crystal; symmetry; functional; S-wave velocity of the polycrystalline material [km s⁻¹]; θD^el [K]
MoSiZr; P-62m; GGA-PBEsol; 3.547; 463.4